a Si vacancy near the interface of nitrided SiO2 on Si(110) (2.7 Å into the Si from interface 1, at a site bonded to 4 Si) was studied in TASK (remark: one site in one model; a nearby site is lower; a lower state of another sort isn't counted; the defect moves or rebonds away from this site; includes a wider rearrangement of the stack; its rebonding leaves an atom further out short of a bond; not converged with the cell's size; the same calculation in HSE06 missed its lab check), where its defect effective U parameter centered on charge state +1 equals 0.45 eV and its defect effective U parameter centered on charge state 0 equals 1.12 eV.
a vacant O site near the interface of orthorhombic-phase HfO2(100) on amorphous SiO2 (interface 1, depth 5.7 Å into a-SiO2, 2 silicon neighbors) was studied in HISS (remark: one site in one model; includes a wider rearrangement of the stack; the same calculation in HSE06 missed its lab check), where its defect effective U parameter centered on charge state +1 equals -1.25 eV.
N_O in amorphous Ga-Zn oxide (Ga:Zn = 2:1) (O site originally coordinated by two Ga at 1.82 and 1.95 Å and one Zn at 1.98 Å) was studied in DFT-HSE06 (remark: a learned potential made the glass; not checked against measurements, and a related check on crystals missed; a single hole may be bound too weakly; one site in one model), where its correlation energy U equals 0.18 eV.
Within DFT-r2SCAN, interstitial C near the interface between nitrided SiO2 and the polar faces of 4H-SiC (5.6 Å into the amorphous SiO2 from interface 2, the C face, (000-1), of 4H-SiC against nitrided SiO2, bonded to 2 O + 1 Si at charge +2, bonded to 1 O + 2 Si at charge -2) (remark: one site in one model; includes a wider rearrangement of the stack; its rebonding leaves an atom further out short of a bond; involves a charge that breaks a bond of the interface's own; the defect moves or rebonds away from this site; not converged with the cell's size; the same calculation in HSE06 missed its lab check) is found to have a defect effective U parameter centered on charge state 0 of 1.65 eV and a defect effective U parameter centered on charge state -1 of 0.63 eV.